Simulation summary

r2SCAN meta-GGA run on Y2Zr2N3 in C2/m, neutral N vacancy, N-rich finished: ΔEf = 4.54 eV
r2SCAN meta-GGA run on intermetallic Zr2ZnAl3 in R-3m, No. 166 (remark: 45% if the elements aren't told apart) finished: fraction of the Wulff shape covered by the predominant {hkl} family = 24 %
RPBE run on Cs5AuBi2 in R-3m, (0001) surface (remark: relaxed again to a volume 14% larger than its try's) finished: adsorption energy of atomic carbon at the GGA-RPBE level = 5.20 eV
r2SCAN meta-GGA run on Pb8HfZr4Ti3O24(1 0 0) surface in I4mm, No. 107 (remark: perhaps lowered by a distortion) finished: surface energy = 0.87 J m⁻²
HSE06 hybrid DFT run on bismuth selenide (BiSe2) in C2/m, No. 12 finished: calculated VBM–CBM gap = 1.12 eV
HSE06+D3 run on Zn2TeSe in I-42d, No. 122 finished: calculated direct gap Eg^dir = 2.37 eV, calculated Eg (with SOC) = 2.16 eV, mass density = 5.66 g/cm³, energy relative to competing phases = 13 meV/atom [lab value: ZnSe0.5Te0.5 (alloy, F-43m): band gap = 2.12 eV, band gap = 2.3 eV]
HSE06 hybrid DFT run on In2TeSe in P-6m2, No. 187 finished: calculated VBM–CBM gap = 0.70 eV
HSE06 hybrid DFT run on rubidium molybdenum sulfide (Rb2MoS4) in Pnma, No. 62 finished: calculated direct gap Eg^dir = 2.36 eV, calculated Eg (with SOC) = 2.36 eV
r2SCAN+rVV10 run on intermetallic CaCu4Al8 in I4/mmm, No. 139 finished: E_f = -0.28 eV per atom
r2SCAN meta-GGA run on intermetallic Mo3Ni(3 1 0) surface in Pm-3n, No. 223, nonmagnetic calculation finished: surface energy = 3.05 J m⁻²
r2SCAN+rVV10 run on TiSBr in Pmmn, No. 59 finished: magnetization M = 0.00 μ_B/atom
band alignment in G0W0 (on r2SCAN's bands) run on Ga4GeSb2Te(1 0 2) surface in I-42m, No. 121 finished: G0W0 ionization potential = 5.25 eV, G0W0 electron affinity = 4.35 eV, G0W0 valence band offset (hole barrier) from CdTe at the most stable surface = -1.04 eV, limiting energy barrier from CdTe calculated with one-shot GW = -1.04 eV, G0W0 conduction band offset relative to CdTe for the most stable surface = 0.14 eV